formula; symmetry; system; theory; remark; result
α-cristobalite SiO2(101) with 4.9 single silanols per nm²; -; "reaction O-SiMe2Cl* + NH3 → O-SiMe2(NH2)* + HCl (co-reactant's ligand exchange; following O-H* + SiMe2Cl2 → O-SiMe2Cl* + HCl; the grafted Si is bonded to one O of the surface), 1.63 nm² cell"; r2SCAN+rVV10; -; "ΔZPE (adsorbed reactants → transition state) 0.05 eV; change in zero-point energy from the separated reactants to the transition state 0.16 eV; ZPE correction to E_ads (before reaction) 0.11 eV; ZPE(separated products) − ZPE(separated reactants) -0.06 eV"
hexagonal La2O3; P-3m1, no. 164; defect pair of a Zr-for-La substitution and the La vacancy, in its lowest form at each charge; HSE; not checked against measurements; "hydrostatic strain-induced shift in formation energy for charge state q = -2 at ΔV/V = -1.5%, with EF at the valence band maximum 19 meV; hydrostatic strain-induced shift in formation energy for charge state q = -2 at ΔV/V = +1.5%, with EF at the valence band maximum -58 meV; strain-induced shift in formation energy under -2% in-plane biaxial strain on (001), q = -2, EF = E_VBM -107 meV; strain-induced shift in formation energy under +2% in-plane biaxial strain on (001), q = -2, EF = E_VBM -341 meV; strain-induced shift in formation energy for the lowest-energy defect orientation, uniaxial stress along [100], -1% strain, q = -2, EF = E_VBM -81 meV; strain-induced shift in formation energy for the lowest-energy defect orientation, uniaxial stress along [100], +1% strain, q = -2, EF = E_VBM -60 meV"
diamond cubic Si; -; defect pair of substitutional Au and a Fe interstitial, charge +1, spin 1, about Cs symmetry, nucleus: Si with 3 Si at 2.36 to 2.38 Å, 1 Au at 2.49 Å and 1 Fe at 2.57 Å, 2.57 Å from the atom with the most spin, mean of 2 alike; HSE; "may be spin-contaminated; the isotropic part lacks core polarization"; "isotropic ²⁹Si hyperfine parameter A_iso 15.2 MHz; anisotropic ²⁹Si hyperfine constant b (A∥ = a + 2b) 6.75 MHz"
Zn2SiO4 with an amorphous structure; -; reaction Si-O + H2 → Si-H + H-O of one molecule with one Si-O bond, at one 1.68 Å bond picked as typical, with the attacked Si bonded to 4 O, and the leaving O to 1 Si and 3 Zn at angles of 87°, 108° and 108° to the bond; r2SCAN+rVV10; "not checked against measurements; a learned potential made the glass; the search is unsure in glasses with a metal"; relative energy ΔE of the reactant complex (free gas + empty glass = 0) 0.04 eV